First-principles data

SnBiSbTe4 (space group R3m) by LDA (remark: doubtful: it includes the strain energy of another functional's geometry) → formation energy from the elements -0.20 eV/atom
ZrSn2Se6 (space group C2/m, monoclinic) by PET-OMAD-S (machine-learned potential) (remark: doubtful: it includes the strain energy of another functional's geometry) → formation energy from the elements -0.64 eV/atom
Sb2TeSe2, freestanding sheet by PBE+D3 → formation energy from the elements -0.11 eV/atom
TaNbS2Se2 (space group C2/m, monoclinic), freestanding sheet, 1 layer thick by PET-OMat-S (machine-learned potential) (remark: doubtful: it includes the strain energy of another functional's geometry) → formation energy from the elements -0.92 eV/atom
h-BN-type MgO by PBE (remark: doubtful: it includes the strain energy of another functional's geometry) → formation energy from the elements -2.66 eV/atom [lab value: MgO (Fm-3m): formation enthalpy -601.6 kJ/mol (298 K, microcrystal)]
KTl2Li3I3Br3 (space group Cm, monoclinic) by PBE (remark: doubtful: it includes the strain energy of another functional's geometry) → formation energy from the elements -1.24 eV/atom
AuGa (space group Pnma, orthorhombic) by PBEsol → formation energy from the elements -0.28 eV/atom
Zn2GaAl3O8 (space group R-3m, rhombohedral) by PBE+D3(BJ) → formation energy from the elements -2.49 eV/atom
BaCa2NBi (space group P4/mmm) by PBE+D4 → formation energy from the elements -0.87 eV/atom
In2SeS (space group R3m, rhombohedral) by PET-MAD-S 1.6+D3(BJ) (machine-learned potential) → formation energy from the elements -0.71 eV/atom
WSiC2 (space group P63mc, hexagonal) by PBE → formation energy from the elements 0.28 eV/atom
MgCdZn2O4 (space group Amm2, orthorhombic) by PBE+D3(BJ) → formation energy from the elements -1.59 eV/atom